Simulation summary

GeNiPtSi in Pmn2_1, orthorhombic, (100) face, d_slab = 3.6 Å by DFT-r2SCAN => electronic DOS g(E_F) 0.674 states/eV per atom
chalcopyrite lithium gallium telluride by PET-MAD-S 1.6+D3(BJ) (machine-learned potential) => highest Gamma-point phonon wavenumber of the calculated cell 341.3 cm⁻¹
CuPdSn2 in Pnnm, orthorhombic, (010) face, d_slab = 7.0 Å by DFT-PBEsol => E_surf 1.07 J m-2
AlGaN2, film, in (110) orientation,, ~8 Å slab cut parallel to {100} of the cubic parent structure, with Y occupying the outermost Al sites by DFT-r2SCAN => computed band gap 0.00 eV
AlGaTe2 in P3m1, trigonal by MS2 (remark: doubtful: it includes the strain energy of another functional's geometry) => E_f -0.39 eV/atom
Se in P3121, Cl substituting for Se, 3.7% Cl by DFT (LDA) (remark: doubtful) => net magnetic moment of the simulation cell (spin only) 0.000 μB, highest spin magnetic moment among all atomic sites 0.000 μB
SSeW in R3m, rhombohedral, 2D sheet, 1L nanosheet by PET-OMAD-S+D3(BJ) (machine-learned potential) => cleavage energy 0.93 J m-2
Sn2PtS3Se3 in Cm by HSE06@PBE => computed min. direct gap 1.808 eV